Simulation summary

Mo1 S3 Se1 W1 (Imm2, No. 44), neutral S vacancy (VS) (site 3 of 3), 24-site supercell; HSE06+D3(BJ); calculated widest gap near the Fermi level 0.431 eV; calculated gap between filled and empty levels 0.431 eV
intermetallic Sc4ZrAg5(101) slab (P4/mmm, No. 123), 9.9-Å-thick slab; HSE06; work function 3.55 eV